Simulation summary

TiMo$_{2}$TaSe$_{8}$ (titanium molybdenum tantalum selenide) [#25]
functional: r2SCAN+rVV10
formation energy: -0.9 eV per atom

NbMoSe3Te [P3m1], -1.6% biaxial strain in the (0001) plane
functional: PBE+D3(BJ)
cell volume per atom: 21 Å3/atom

Sr2PdAu3Ge4 [I212121]
functional: r2SCAN
DOS within ~0.4 eV of E$_{F}$: 0.376 states/eV per atom
relative energy vs. C222 ordering: 1.375 meV per atom

BiSbSeTe$_{2}$ [#12], +3% biaxial strain in the (100) plane
functional: HSE06
remark: doubtful: the step to a band edge, which was taken from another method's bands, may not hold here
calculated energy band gap: 0.0 eV